DFT results

Within r2SCAN, K6SbPTe8 (Amm2, No. 38) is found to have a mean atomic volume of 38.6 A^3/atom.